Calculated properties

Task: estimate the r²SCAN result for GaLa4Pd3 [Pmm2, no. 25].
Answer: unscreened Drude plasma frequency ħω_p 3.00 eV, minimum principal-axis bare plasma energy ħω_p,min 2.07 eV, lowest plasmon energy 10.89 eV, localised surface plasmon Q factor (−ε_1/ε_2) for 633 nm light 0.16, opaque-surface solar absorptance α_sol 43 % and light transmittance τ_v of a 10 nm layer 33 %

Q: What does r²SCAN give for AgLa2O2 [I4/mmm, no. 139]?
A: The unscreened Drude plasma frequency ħω_p is 3.07 eV, the minimum principal-axis bare plasma energy ħω_p,min is 0.53 eV, the lowest plasmon energy is 1.52 eV, the width of the transparency window above the plasmon is 0.15 eV, the opaque-surface solar absorptance α_sol is 64 % and the light transmittance τ_v of a 10 nm layer is 63 %.

Task: estimate the r²SCAN result for Rh5W [Cmmm, no. 65].
Answer: unscreened Drude plasma frequency ħω_p 5.42 eV, minimum principal-axis bare plasma energy ħω_p,min 4.63 eV, lowest plasmon energy 9.67 eV, localised surface plasmon Q factor (−ε_1/ε_2) for 633 nm light 0.33, opaque-surface solar absorptance α_sol 27 % and light transmittance τ_v of a 10 nm layer 8 %

Q: What does r²SCAN give for ScTaCoRu [F-43m]?
A: The unscreened Drude plasma frequency ħω_p is 3.38 eV, the lowest plasmon energy is 16.00 eV, the opaque-surface solar absorptance α_sol is 47 %, the light transmittance τ_v of a 10 nm layer is 19 % and the average imaginary part of the interband relative permittivity (800–2500 nm) is 29.

Task: estimate the r²SCAN+rVV10 result for La4PSSb2 [P2/m, no. 10].
Answer: unscreened Drude plasma frequency ħω_p 3.11 eV, minimum principal-axis bare plasma energy ħω_p,min 3.05 eV, lowest plasmon energy 0.88 eV, width of the transparency window above the plasmon 0.12 eV, opaque-surface solar absorptance α_sol 65 % and light transmittance τ_v of a 10 nm layer 47 %

Q: What does r²SCAN give for VMn2Zn [P4/mmm]?
A: The unscreened Drude plasma frequency ħω_p is 2.91 eV, the minimum principal-axis bare plasma energy ħω_p,min is 0.53 eV, the lowest plasmon energy is 14.24 eV, the opaque-surface solar absorptance α_sol is 50 %, the light transmittance τ_v of a 10 nm layer is 18 % and the hyperbolic window width is 0.15 eV.

Q: What does r²SCAN give for HfMgNSc2 [P4/mmm, no. 123]?
A: The unscreened Drude plasma frequency ħω_p is 3.15 eV, the minimum principal-axis bare plasma energy ħω_p,min is 2.95 eV, the lowest plasmon energy is 15.64 eV, the interband absorption edge is 0.44 eV, the opaque-surface solar absorptance α_sol is 51 % and the light transmittance τ_v of a 10 nm layer is 27 %.

Task: estimate the r²SCAN result for In3ScY2 [P4/mmm, no. 123].
Answer: unscreened Drude plasma frequency ħω_p 3.34 eV, minimum principal-axis bare plasma energy ħω_p,min 2.52 eV, lowest plasmon energy 12.55 eV, localised surface plasmon Q factor (−ε_1/ε_2) for 633 nm light 0.15, opaque-surface solar absorptance α_sol 41 % and light transmittance τ_v of a 10 nm layer 21 %

Q: What does r²SCAN give for Ga3PtSr2 [P63/mmc, no. 194]?
A: The unscreened Drude plasma frequency ħω_p is 3.58 eV, the minimum principal-axis bare plasma energy ħω_p,min is 3.04 eV, the lowest plasmon energy is 12.59 eV, the localised surface plasmon Q factor (−ε_1/ε_2) for 633 nm light is 0.19, the opaque-surface solar absorptance α_sol is 44 % and the light transmittance τ_v of a 10 nm layer is 31 %.

Task: estimate the r²SCAN+rVV10 result for AgIn2Se4 [P-42m, no. 111].
Answer: unscreened Drude plasma frequency ħω_p 2.39 eV, minimum principal-axis bare plasma energy ħω_p,min 1.28 eV, lowest plasmon energy 14.39 eV, opaque-surface solar absorptance α_sol 74 %, light transmittance τ_v of a 10 nm layer 83 % and hyperbolic window width 0.34 eV

Task: estimate the r²SCAN result for La6CoIn [C2/m].
Answer: unscreened Drude plasma frequency ħω_p 2.39 eV, minimum principal-axis bare plasma energy ħω_p,min 2.26 eV, lowest plasmon energy 10.11 eV, localised surface plasmon Q factor (−ε_1/ε_2) for 633 nm light 0.40, opaque-surface solar absorptance α_sol 36 % and light transmittance τ_v of a 10 nm layer 25 %

Q: What does r²SCAN give for Pd2Sc2Y [P4/mbm, no. 127]?
A: The unscreened Drude plasma frequency ħω_p is 2.48 eV, the minimum principal-axis bare plasma energy ħω_p,min is 2.08 eV, the lowest plasmon energy is 10.20 eV, the localised surface plasmon Q factor (−ε_1/ε_2) for 633 nm light is 0.30, the opaque-surface solar absorptance α_sol is 42 % and the light transmittance τ_v of a 10 nm layer is 35 %.